First-principles data

Task: estimate the r2SCAN meta-GGA result for zinc-blende ZnSe (F-43m).
Answer: highest linear electro-optical (Pockels) coefficient 2.87 pm/V, largest EO figure of merit n³r 46.6 pm/V, maximum n³r/ε with ε along the applied field 4.92 pm/V and optical index n 2.531
When it is measured, the refractive index is 2.66 (zincblende, wavelength within 546-633 nm).

Task: estimate the r2SCAN meta-GGA result for Mg3MoN4 (Pmn21).
Answer: highest linear electro-optical (Pockels) coefficient 1.04 pm/V, largest EO figure of merit n³r 11.5 pm/V and maximum n³r/ε with ε along the applied field 1.15 pm/V

Q: What does r2SCAN meta-GGA give for BaSrSi4O4N4 (P1)?
A: The highest linear electro-optical (Pockels) coefficient is 0.98 pm/V, the largest EO figure of merit n³r is 6.01 pm/V and the maximum n³r/ε with ε along the applied field is 0.54 pm/V.

Q: What does r2SCAN and r2SCAN+rVV10 give for LiC5H3O2N4·2H2O (P1)?
A: The highest linear electro-optical (Pockels) coefficient is 1.93 pm/V, the largest EO figure of merit n³r is 9.73 pm/V and the maximum n³r/ε with ε along the applied field is 2.37 pm/V.

Task: estimate the r2SCAN meta-GGA result for SnGe4O9 (C2).
Answer: highest linear electro-optical (Pockels) coefficient 17.0 pm/V, largest EO figure of merit n³r 125 pm/V and maximum n³r/ε with ε along the applied field 4.99 pm/V

Q: What does r2SCAN and r2SCAN+rVV10 give for Ga2TeS2 (I41md)?
A: The highest linear electro-optical (Pockels) coefficient is 1.50 pm/V, the largest EO figure of merit n³r is 20.8 pm/V and the maximum n³r/ε with ε along the applied field is 2.82 pm/V.

Task: estimate the r2SCAN+rVV10 result for K2AgAs (Cmcm).
Answer: highest linear electro-optical (Pockels) coefficient 0.00 pm/V, largest EO figure of merit n³r 0.00 pm/V and maximum n³r/ε with ε along the applied field 0.00 pm/V

Q: What does r2SCAN meta-GGA give for Hf2TiPd4Sb4 (I-42m)?
A: The highest linear electro-optical (Pockels) coefficient is 1.34 pm/V, the largest EO figure of merit n³r is 103 pm/V and the maximum n³r/ε with ε along the applied field is 4.84 pm/V.

Task: estimate the r2SCAN meta-GGA result for NbPtGa (F-43m).
Answer: highest linear electro-optical (Pockels) coefficient 3.48 pm/V, largest EO figure of merit n³r 382 pm/V, maximum n³r/ε with ε along the applied field 13.1 pm/V and optical index n 4.787

Q: What does r2SCAN and r2SCAN+rVV10 give for Cd3SeS2 (Fdd2)?
A: The highest linear electro-optical (Pockels) coefficient is 3.87 pm/V, the largest EO figure of merit n³r is 54.4 pm/V and the maximum n³r/ε with ε along the applied field is 5.87 pm/V.

Task: estimate the r2SCAN meta-GGA result for Cu2ZnSiSeS3 (Cm).
Answer: highest linear electro-optical (Pockels) coefficient 1.27 pm/V, largest EO figure of merit n³r 25.0 pm/V and maximum n³r/ε with ε along the applied field 2.63 pm/V

Q: What does r2SCAN meta-GGA give for RbZn2(BO3)Br2 (R32)?
A: The highest linear electro-optical (Pockels) coefficient is 0.49 pm/V, the largest EO figure of merit n³r is 1.93 pm/V and the maximum n³r/ε with ε along the applied field is 0.44 pm/V.

Q: What does r2SCAN and r2SCAN+rVV10 give for La3InS6 (Cmc21)?
A: The highest linear electro-optical (Pockels) coefficient is 2.35 pm/V, the largest EO figure of merit n³r is 35.0 pm/V and the maximum n³r/ε with ε along the applied field is 2.64 pm/V.

Task: estimate the r2SCAN meta-GGA result for La3ZnAlS7 (P63).
Answer: highest linear electro-optical (Pockels) coefficient 0.77 pm/V, largest EO figure of merit n³r 11.1 pm/V and maximum n³r/ε with ε along the applied field 0.68 pm/V

Task: estimate the r2SCAN meta-GGA result for BeSiAsP (Cc).
Answer: highest linear electro-optical (Pockels) coefficient 0.99 pm/V, largest EO figure of merit n³r 28.1 pm/V and maximum n³r/ε with ε along the applied field 2.73 pm/V

Task: estimate the r2SCAN meta-GGA result for ScIn2AlO6 (R3).
Answer: highest linear electro-optical (Pockels) coefficient 3.62 pm/V, largest EO figure of merit n³r 28.6 pm/V and maximum n³r/ε with ε along the applied field 1.75 pm/V